compound	space group	case	method	remark	result
tetragonal LaRhAgGa₂	No. 129	-	PBEsol	-	incompressibility 99 GPa
cubic AuAgSb(110) slab	No. 216	18.2 Å thick layer	PBEsol	-	DOS within ~0.2 eV of EF 0.378 states/eV per atom
cubic InNiSb(110) slab	No. 216	4.4 Å thick layer	SevenNet-l3i5 (machine-learned potential)	-	γ_surf 0.59 J/m2
hexagonal La₂AsSb	No. 194	neutral Sb monovacancy, 32 atoms per supercell, pure elements as reference	r2SCAN	-	ΔEf 3.22 eV
YScCSe	P63mc	neutral Se vacancy, 32-atom cell, from the pure elements	r2SCAN+SOC	doubtful: it includes the strain energy of another functional's geometry	ΔEf 4.25 eV
Ta4AlC3	P63/mmc	-	LDA	-	DOS within ~0.4 eV of EF 0.308 states/eV per atom
Ruddlesden-Popper Sr₃Fe₂O₆(101) slab	No. 139	3.7 Å thick layer	r2SCAN	not the ground state	maximum site-projected spin moment 3.752 μB
kotulskite (palladium monotelluride)	-	(10-10) facet, 3.6 Å thick layer	r2SCAN	-	mean nearest-neighbor separation 2.706 angstrom; slab thickness between the outermost nuclei 1.889 angstrom; minimum nearest-neighbour distance 2.706 angstrom
tetragonal Pd₉Sn₂Bi	No. 123	Zn on the Sn site, 1 out of 4	HSE06	-	energy of substitution 0.55 eV
monoclinic Rb₂OsF₂Cl₄	No. 12	neutral Os-on-Rb antisite, 36 atoms per supercell, pure elements as reference	r2SCAN+D3(BJ)-ATM	doubtful: it includes the strain energy of another functional's geometry	ΔEf 7.82 eV
tetragonal Pd₂Ni	No. 139	-	PBEsol+SOC	-	total magnetic moment per atom 0.50 Bohr magnetons per atom
In3Ga2P4As	Cm	Hg substituting for Ga (site 2 of 2), 1 in 6	BEEF-vdW	-	calculated largest energy gap near the Fermi level 0.608 eV; calculated E_LUMO − E_HOMO 0.000 eV